Simulation summary

| compound | space group | functional | electron density of states mass [m_e] | effective density of conduction states at 300 K [per cm³] | distance to the next conduction band [eV] | hole mass [m_e] | hole density of states mass [m_e] | effective density of valence states at 300 K [per cm³] |
|---|---|---|---|---|---|---|---|---|
| monoclinic CsH6Rb5 | C2/m, No. 12 | r2SCAN+rVV10 | 0.84 | 1.9e+19 | 0.69 | 1.0 | 2.9 | 1.2e+20 |